DFT results

crystal, symmetry, method, electron density of states mass [m_e], effective density of conduction states at 300 K [per cm³], distance to the next conduction band [eV], hole mass [m_e], hole density of states mass [m_e], effective density of valence states at 300 K [per cm³]
CuYTe₂, "P4̄2₁m, no. 113", r2SCAN+rVV10, 0.71, 1.5e+19, 0.04, 0.53, 0.85, 2e+19